Calculated properties

Task: estimate the ωB97M-V//ωB97X-D3(BJ) result for the gas-phase dissociation SnOBr⁻ → SnBr + O⁻ (remark: not checked against measurements).
Answer: dissociation energy at 0 K 5.11 eV

Task: estimate the r²SCAN+rVV10//rev-vdW-DF2 result for the bond-breaking step that turns adsorbed CoH(PF3)3 into adsorbed Co(PF3)3 plus hydrogen adatom on Co/Si-terminated CoSi(100) (remark: the same calculation in rev-vdW-DF2 missed its lab check; the energy of spin polarization is rev-vdW-DF2's; the slab's lower magnetic state isn't used).
Answer: activation barrier from the adsorbed reactant 0.28 eV